Simulation summary

formula & symmetry & functional & remark & mean electron effective mass [electron masses] \\
\hline
InGa2PAs2 & Cm & DFT (PBEsol) & - & 0.03 \\
BaSr2CaS4 & Cmmm & r²SCAN+D3(BJ)+SOC & doubtful & 0.43 \\
Ba$_{4}$ClF$_{7}$ & Pm & BLYP+D3 & - & 0.49 \\
CsF$_{4}$O$_{2}$OsRb & Cm & DFT-LDA & - & 3.50 \\
Mo$_{3}$S$_{5}$Se & P3m1 & DFT-LDA & - & 0.59 \\
ordered Ag$_{2}$S$_{0.5}$Se$_{0.5}$ & P4mm & r2SCAN meta-GGA & - & 0.21 \\
Al$_{4}$AsIn$_{2}$P$_{5}$ & P3m1 & TASK & - & 0.36 \\
Ba2CdH6 & Fm-3m & DFT (PBEsol) & - & 0.37 \\